Calculated properties

clean Ru(10-10) slab, etch step HBr(g) → Br (on 2 Ru) + H (on 3 Ru) (HBr breaking its H-Br bond), simulation cell with a 0.92 nm² cross-section parallel to the surface by RPBE//r²SCAN+rVV10 (remark: not checked against measurements; its electronic state is in doubt; r2SCAN+rVV10's magnetism here may be an artefact) => reaction energy referenced to the separated reactants -1.86 eV
H-transfer step from adsorbed CH3CH2CH2CH2 to the Rh(211) surface, CH3CH2CH2CH2* → CH3CH2CHCH2* + H* by rev-vdW-DF2 (remark: not checked against measurements) => surface reaction energy ΔE, each adsorbate in its own cell -0.52 eV
O* + H2* → H* + OH* on Mo(111) by RPBE//rev-vdW-DF2 (remark: not checked against measurements) => surface reaction energy ΔE, each adsorbate in its own cell -0.50 eV
OH-terminated amorphous SiO2 (4.1 OH nm⁻²), reaction O-H* + WF6 → O-WF5* + HF, cell footprint 1.45 nm² by HSE06-D3(BJ)//r²SCAN+rVV10 (remark: not checked against measurements; one patch of a glass that a learned potential made; the slab has a lower form) => energy of the adsorbed products relative to the separated reactants 0.02 eV, reaction energy to the fully separated products, referenced to the separated reactants 0.04 eV, byproduct desorption energy, E_des 0.01 eV